Simulation summary

Within HSE, In2Al3Sb5 (I-4m2) is found to have a lattice parameter a of 4.466 Å, a c-axis length of 31.57 Å, a mass density of 4.848 g cm⁻³, a mean nearest-neighbour distance of 2.710 Å and a shortest nearest-neighbor distance of 2.684 Å.

Within r²SCAN, MgScRhPt (P-42m) is found to have a calculated electronic band gap of 0.00 eV.

A neutral Ge vacancy (V_Ge) in Pd5InGe (P4/mmm) (28-atom cell) was studied in r2SCAN+rVV10, where its density of states N(E) averaged over approximately EF ± 0.4 eV equals 0.480 states/eV per atom.

The (11-20) facet of Y3PtZn2 (P-3m1) (9.8 Å film) was studied in MS-B86bl (remark: doubtful: it includes the strain energy of another functional's geometry), where its surface formation energy equals 1.04 J m-2.

InGa4PN3Sb (Cm) was studied in PET-OMat-S (machine-learned potential), where its enthalpy of formation equals -0.12 eV atom⁻¹.

Within PET-OMat-S+D3(BJ) (machine-learned potential), a two-dimensional crystal of TiS2I2 (P-1) (2 layers) is found to have a cleavage energy of 0.30 J m-2.

A neutral Mn vacancy (V_Mn) in Mn2Pd9Ag (P4/mmm) (48-atom cell) was studied in BEEF-vdW, where its density of states N(E) averaged over approximately EF ± 0.4 eV equals 0.917 states/eV per atom, its DOS spin polarization near EF equals -5.62 %, its total spin magnetic moment of the cell equals 35.88 μB and its largest local magnetic moment (spin contribution) equals 4.009 μB.

The (010) facet of Cu2SnS3 (dicopper tin trisulfide) (Fdd2) (17.1 Å film) was studied in mBEEF (remark: doubtful: it includes the strain energy of another functional's geometry), where its surface formation energy equals 0.40 J m-2.